Computed values

| formula | space group | system | method | result |
|---|---|---|---|---|
| (110)-oriented D03 Fe3Ge surface | - | slab: large | RPBE | E_ads(N) from RPBE -0.68 eV; E_ads(O) from RPBE -0.55 eV; RPBE adsorption energy difference E_ads(N) − E_ads(O) -0.13 eV |
| (001)-oriented Ga4ZrLu surface | I-4m2 | - | RPBE | E_ads(N) from RPBE -0.94 eV |
| WOs2Ir | Cmcm | (001) surface, slab: large | RPBE | E_ads(N) from RPBE -1.03 eV; E_ads(O) from RPBE -0.87 eV; RPBE adsorption energy difference E_ads(N) − E_ads(O) -0.16 eV |
| (100)-oriented GaNi15CoY4Ca6Si3 surface | P-1 | - | RPBE | E_ads(N) from RPBE -0.88 eV |